La5AgS8 [F-43m] | PBEsol | bulk modulus K: 53 GPa
Ga3AlIn2As4Sb2 [Cm, #8] | MACE-MPA-0 (machine-learned potential) | bulk modulus K: 49 GPa
La2TaNb3Ru6 [I4mm] | PET-OMat-S (machine-learned potential) | bulk modulus K: 144 GPa
IrPdCuAl [F-43m] | PBEsol | bulk modulus K: 217 GPa
MgPb2SnTe2S2 [P2/m] | PET-OMat-S (machine-learned potential) | bulk modulus K: 47 GPa
HgCs2SiSe4 [I-42m, #121] | HISS | bulk modulus K: 21 GPa
Li2ZnBr2Cl2 [Cmm2] | PBEsol | bulk modulus K: 16 GPa
Sn5InNi6 [R32, #155] | PBEsol | bulk modulus K: 126 GPa
ordered Mg0.5Cd0.5SnP2 [I-4, #82] | PBEsol | bulk modulus K: 63 GPa
Cu2ZrSr [P4/mmm, #123] | PBEsol | bulk modulus K: 66 GPa
TiNb [Fd-3m] | PET-OMAD-S (machine-learned potential) | bulk modulus K: 121 GPa
Ba4PI4Br [C2/m, #12] | PBEsol | bulk modulus K: 15 GPa
Au4Pt2Ba [I4/mmm, #139] | HSE06 | bulk modulus K: 119 GPa
Nb3TiTa2 [R-3m, #166] | PET-OMat-S (machine-learned potential) | bulk modulus K: 167 GPa
NbTi2Sb [Ama2, #40] | PBEsol | bulk modulus K: 148 GPa
MgAs2P2 [P21/c, #14] | AM05 | bulk modulus K: 51 GPa
Cs3SO4H [P-43m, #215] | SevenNet-0 (machine-learned potential) | bulk modulus K: 19 GPa
Ga3CuIn2O6 [C2/m, #12] | PBEsol | bulk modulus K: 144 GPa
Mg2Pd [P-3m1] | PBEsol | bulk modulus K: 71 GPa
ordered K0.5Na0.5CuTe [P-3m1, #164] | MACE-MPA-0 (machine-learned potential) | bulk modulus K: 29 GPa
AgCaI5Br [P1, #1] | PBEsol | bulk modulus K: 17 GPa
Ga3Cd2LiSc6 [Immm, #71] | PBEsol | bulk modulus K: 76 GPa
Si3N2O3 [Cmcm, #63] | HSE06 (remark: doubtful: it relaxed to a cell whose proportions differ from the given one's by over 8%) | bulk modulus K: 221 GPa
In4GaZnLa6 [I4/mmm, #139] | PBEsol | bulk modulus K: 54 GPa